{"compound": "intermetallic Fe3Ni4", "space_group": "#71", "method": "PBEsol", "remark": "without LO-TO splitting", "top zone-centre optical mode [cm⁻¹]": 297}
{"compound": "potassium palladium hydride (KPdH)", "space_group": "#63", "method": "PBEsol", "remark": "without LO-TO splitting", "top zone-centre optical mode [cm⁻¹]": 1481}
{"compound": "Zr3Ru2Si4", "space_group": "C2/m", "method": "PBEsol", "remark": "without LO-TO splitting", "top zone-centre optical mode [cm⁻¹]": 450}
{"compound": "Ta2W3", "space_group": "P4/mmm", "method": "PBEsol", "remark": "without LO-TO splitting", "top zone-centre optical mode [cm⁻¹]": 206}